crystal  symmetry  case  functional  remark  ΔE$_{f}$ [eV]
CaPtN  P4$_{2}$/mmc  $\mathrm{V_{N}}^{×}$ defect, pure-element reservoirs, 24-atom supercell  DFT-PBEsol  doubtful  1.7
InGa$_{2}$AlP$_{4}$  P3m1  $\mathrm{P_{Al}}^{×}$ defect, pure-element reservoirs, 32-atom supercell  PET-OMat-S (machine-learned potential)  -  2.6
InGa6P2As5  Imm2  neutral Ga vacancy (site 5 of 6), 28-atom cell, from the pure elements  r²SCAN+D3(BJ)-ATM  -  4.2
CaInAlS$_{4}$  Cmcm  $\mathrm{H_{i}}^{×}$ defect, pure-element reservoirs, 28-atom supercell  rev-vdW-DF2  doubtful: it includes the strain energy of another functional's geometry  1.0
RuCu$_{4}$Al$_{10}$  I4/mmm  $\mathrm{C_{i}}^{×}$ defect, pure-element reservoirs, 30-atom supercell  BEEF-vdW  doubtful: it includes the strain energy of another functional's geometry  1.3
In3Ga2As3Sb2  I-4m2  neutral In vacancy (next to 4 As), 30-atom cell, from the pure elements  TM  doubtful: it includes the strain energy of another functional's geometry  3.0
CaMgLa$_{2}$  P4mm  $\mathrm{La_{Ca}}^{×}$ defect, pure-element reservoirs, 32-atom supercell  DFT-r2SCAN  -  -0.2
RhPt  I4$_{1}$/amd  $\mathrm{Pt_{Rh}}^{×}$ defect, 32-atom cell, Pt-rich growth conditions  DFT-r2SCAN  -  0.0